[rSCAN] PdPtGeSi in Pmn21 (remark: doubtful: it includes the strain energy of another functional's geometry): energy of mixing from Pd2GeSi and Pt2GeSi in the Pmn21 structure = -21.57 meV/atom